Calculations on ScAl3N4 (Amm2) with HSE06 hybrid DFT yield a mean atomic volume of 11 Å^3/atom.